| Compound | Space group | Case | Functional | Remark | Result |
|---|---|---|---|---|---|
| La2PdZnAs2O2 | P-4m2 | Se_{As}, 1 in 8 | hybrid DFT (HSE06) | - | density of states within about 0.4 eV of the Fermi level 0.224 states/eV per atom |
| Sb8Te3 | C2/m | neutral Sb_{i}, 33-atom cell | r²SCAN+D3(BJ) | - | density of states within about 0.4 eV of the Fermi level 0.282 states/eV per atom |
| Hf2ZnC | R-3m | - | r²SCAN-L | - | density of states within about 0.4 eV of the Fermi level 0.410 states/eV per atom |
| La2Au3Zn4Ga | P-4m2 | - | r²SCAN-L | - | density of states within about 0.4 eV of the Fermi level 0.624 states/eV per atom |
| Ta3NbRu2 | Amm2 | - | r²SCAN+D3(BJ)-ATM+SOC | doubtful: the average over energy may be far from the value at the Fermi level itself, and can even change the other way | density of states within about 0.4 eV of the Fermi level 0.779 states/eV per atom |
| MnFe2Co2 | P3m1 | - | DFT (r2SCAN) | - | density of states within about 0.4 eV of the Fermi level 0.930 states/eV per atom; spin polarisation near the Fermi level -67.64 %; largest spin moment on one atom 3.539 μB |
| La2PdAs2 | P63/mmc | Ni_{Pd}, 1 in 6 | DFT (r2SCAN) | - | density of states within about 0.4 eV of the Fermi level 0.227 states/eV per atom |
| HfGaS | P4/nmm | neutral V_{Ga}, 24-atom cell | DFT (r2SCAN) | - | density of states within about 0.4 eV of the Fermi level 0.290 states/eV per atom |
| MnPt2Zn8 | Immm | - | r²SCAN+rVV10 | not the ground state | density of states within about 0.4 eV of the Fermi level 0.306 states/eV per atom; spin polarisation near the Fermi level -10.01 %; largest spin moment on one atom 3.742 μB |
| 1T-TiSe2 | - | As_{Ti}, 1 in 9 | hybrid DFT (HSE06) | - | density of states within about 0.4 eV of the Fermi level 0.206 states/eV per atom |
| Ca6Mg5Al | C2/m | - | HISS | - | density of states within about 0.4 eV of the Fermi level 0.557 states/eV per atom |
| Pd2Al | Pnma | Au_{Al}, 1 in 8 | DFT (r2SCAN) | - | density of states within about 0.4 eV of the Fermi level 0.351 states/eV per atom |
| Ba4Sr5Ir | I4/mmm | neutral V_{Sr} (14-fold site), 30-atom cell | DFT (PBEsol) | - | density of states within about 0.4 eV of the Fermi level 1.204 states/eV per atom |
| Ti3AlC2 MAX phase | - | Pt_{Al}, 1 in 8 | HSE12 | - | density of states within about 0.4 eV of the Fermi level 0.242 states/eV per atom |
| HfSi2 | C2/c | Gd_{Hf}, 1 in 10 | DFT (PBEsol) | - | density of states within about 0.4 eV of the Fermi level 0.242 states/eV per atom; spin polarisation near the Fermi level -6.05 %; net spin moment of the cell 6.959 μB; largest spin moment on one atom 6.888 μB |
| TiW2Mo4Al | R-3m | Ta substituting for Mo (next to 1 Al, 3 Ti and 4 W), 1 in 16 | r²SCAN+SOC | - | density of states within about 0.4 eV of the Fermi level 0.758 states/eV per atom |
| Zr3AlN | Cmcm | Hf_{Zr} (14-fold site), 5.56% Hf | r²SCAN+SOC | - | density of states within about 0.4 eV of the Fermi level 0.542 states/eV per atom |
| K3Pb2Cl8 | P-1 | - | PBEsol+D3 | - | density of states within about 0.4 eV of the Fermi level 0.324 states/eV per atom |
| HfTaNi6 | P-6m2 | - | DFT (PBEsol) | - | density of states within about 0.4 eV of the Fermi level 0.460 states/eV per atom |
| YZrAs | P4/nmm | - | SG4 | - | density of states within about 0.4 eV of the Fermi level 0.798 states/eV per atom |
| Cu2Al3 | P-3m1 | Ir_{Cu}, 1 in 12 | BLYP | - | density of states within about 0.4 eV of the Fermi level 0.265 states/eV per atom |
| Ti7TaC4 | R3m | - | TM | - | density of states within about 0.4 eV of the Fermi level 0.574 states/eV per atom |
| SrPdAgGe2 | I-4m2 | Sb_{Ge}, 1 in 10 | hybrid DFT (HSE06) | - | density of states within about 0.4 eV of the Fermi level 0.344 states/eV per atom |
| WOBr2I2 | C2/m | Te_{Br}, 1 in 10 | N12 | - | density of states within about 0.4 eV of the Fermi level 0.357 states/eV per atom |